Simulation summary

Calculations on O bound to the Al vacancy in TiAl (P4/mmm) (O coordination: 1 Al + 4 Ti, one Ti atom shifted from Ti site to Al site) with r2SCAN meta-GGA (remark: not checked against measurements; run without spin, though r2SCAN would give the crystal moments) yield a binding energy of interstitial O to the vacancy (positive if they attract, without zero-point energy) of 1.46 eV and a binding energy of interstitial O to the vacancy (positive if they attract, with zero-point energy) of 1.47 eV.